Calculated properties

[Y(NH3)(OH)(H2O)6]²⁺ dissolved in water, spin singlet, dodecahedral coordination by B3LYP-D4/C-PCM with 12 explicit outer waters -> mean bond length from Y to ammonia 2.511 Å, mean bond length from Y to hydroxide 2.269 Å, mean bond length from Y to water 2.447 Å, number of hydrogen bonds donated to the outer waters 11, number of hydrogen bonds accepted from the outer waters 5